Calculations on the (010) HgTi2Br4 surface (C2/m, no. 12) (5.2 Å thick film) with HISS yield a calculated bandgap of 1.92 eV.